crystal, case, method, remark, ¹⁷O C_Q [MHz]
amorphous InGaZnO4 (cooled at 270 K/ps), "O atom (bonded to 1 In, 1 Ga and 2 Zn; 3.59 Å from the defect) at an O vacancy (charge 0; the missing O was bonded to 2 In and 1 Ga; nearest metals In at 1.7 Å, In at 2.1 Å, Ga at 2.4 Å, Ga at 3.1 Å and Ga at 3.4 Å)", LAK on r²SCAN geometries, such values missed their lab check; a learned potential made the glass; the structure isn't a minimum in HSE06, 4.07